Simulation summary

Within r2SCAN+rVV10+SOC, InLuS2 (R3m, no. 160) (constrained to the LuInSe2 lattice) is found to have a computed band gap Eg of 1.31 eV.
Within DFT-HSE06, Ag5MgSr (I-4m2, no. 119) (uniaxially strained by +1.5% along [001], zero transverse strain) is found to have a computed band gap Eg of 0.00 eV.
TlYSe3 (R3m, no. 160) was studied in HSE06+D3(BJ), where its computed band gap Eg equals 0.96 eV.
Co3PtMn4 (Im-3m) was studied in DFT-HSE06, where its computed band gap Eg equals 0.00 eV.
HgCd2S3 (I-4m2) was studied in revPBE0, where its computed band gap Eg equals 2.17 eV.
BiMgRb (P4/nmm, no. 129) was studied in mTASK, where its computed band gap Eg equals 2.75 eV.
Within DFT-PBEsol, Sc2MgSeSTe2 (P1, no. 1) (constrained to the MgIn2SeSTe2 lattice) is found to have a computed band gap Eg of 1.28 eV.
Within MVS, AlGa2Bi2Sb5 (R3m, no. 160) is found to have a computed band gap Eg of 0.00 eV.
Be2MgSe3 (Cc, no. 9) was studied in DFT-r2SCAN, where its computed band gap Eg equals 3.18 eV.
In the lab, HfO2 (monoclinic, P21/c) at ambient pressure shows a band gap of 6.0 eV (approximate). m-hafnium oxide (under an applied pressure of 4 GPa) was studied in RS-DDH, where its computed band gap Eg equals 6.20 eV.
ordered Cd0.25Zn0.75S0.75Te0.25 (P3m1, no. 156) (under an applied pressure of 1 GPa) was studied in DFT-HSE06, where its computed band gap Eg equals 1.15 eV.
Within DFT-HSE06, In3Al4P7 (R3m) (on the lattice of In3Al4As7) is found to have a computed band gap Eg of 1.85 eV.
Within DFT-HSE06, PtPdSb (F-43m, no. 216) is found to have a computed band gap Eg of 0.00 eV.
Within sX-LDA, GeSi2 (I41/amd, no. 141) is found to have a computed band gap Eg of 0.73 eV.
ordered Ge0.625Si0.375 (R3m, no. 160) was studied in HISS, where its computed band gap Eg equals 1.27 eV.
Within DFT-HSE06, Zn2CdSe3 (P31m, no. 157) (constrained to the CdZn2S3 lattice) is found to have a computed band gap Eg of 2.50 eV.
Within DD-RSH-CAM, HfCdN2 (I-42d, no. 122) (constrained to the ZnHfN2 lattice) is found to have a computed band gap Eg of 3.13 eV.
Au4Y (I4/mmm, no. 139) was studied in DFT-HSE06, where its computed band gap Eg equals 0.00 eV.
SnTlYI6 (P312, no. 149) was studied in GW (G₀W₀@HSE06), where its computed band gap Eg equals 4.27 eV.
Al2GaP2As (I-4m2, no. 119) (+1.5% [110] uniaxial strain) was studied in DFT-HSE06, where its computed band gap Eg equals 2.15 eV.
Al3V2 (P4/m, no. 83) was studied in DFT-HSE06, where its computed band gap Eg equals 0.00 eV.
NbTaBaF6 (P312, no. 149) was studied in MS2, where its computed band gap Eg equals 0.38 eV.
Within DFT-HSE06, NiRu (P-3m1, no. 164) is found to have a computed band gap Eg of 0.00 eV.
Within DFT-HSE06, GdGa3O6 (C2/m) is found to have a computed band gap Eg of 4.39 eV.